With SevenNet-0 (machine-learned potential), we obtain for SiZn3Zr2 (No. 25) a cell volume per atom of 17.3 Å³/atom.
With PBEsol, we obtain for N3NbTa2 (No. 190) a cell volume per atom of 11.2 Å³/atom.
Calculations on Ta5W2 (R-3m) with r2SCAN yield a cell volume per atom of 17.3 Å³/atom.
With r2SCAN, we obtain for C2Ga2HfV3 (No. 156) a cell volume per atom of 12.9 Å³/atom.
With HISS, we obtain for Hf5Mo (No. 65) a cell volume per atom of 21.5 Å³/atom.
With SevenNet-0 (machine-learned potential), we obtain for AlAsB3P3 (No. 38) a cell volume per atom of 13.8 Å³/atom.
With LDA, we obtain for HgLiMgP (No. 216) a cell volume per atom of 17.2 Å³/atom.
Calculations on F5Fr2Zn (No. 123) (+1% uniaxial deformation along [110]) with r²SCAN+SOC yield a cell volume per atom of 22.7 Å³/atom.
Calculations on La2Zn (No. 123) with MACE-MPA-0 (machine-learned potential) yield a cell volume per atom of 29.9 Å³/atom.
With r2SCAN, we obtain for Rb2SSb2Se3 (No. 1) a cell volume per atom of 36.1 Å³/atom.
With r²SCAN+D3(BJ)-ATM, we obtain for CuCdAlSe3 (Cm) a cell volume per atom of 23.5 Å³/atom.
With r2SCAN, we obtain for Zn2Y6Ga3Si (I4mm) a cell volume per atom of 22.4 Å³/atom.